compound; space group; method; crystallographic density Dx [g/cc]; energy above the convex hull of competing phases [meV/atom]; cohesive energy per atom [eV atom⁻¹]; density of states at the Fermi energy [per eV per atom]
PtTe4; P2/m, monoclinic; r2SCAN+rVV10; 8.34; 93; 3.39; 0.49
Rb7Al6Si6; Fmmm, orthorhombic; r2SCAN+rVV10; 2.04; 37; 3.09; 0.27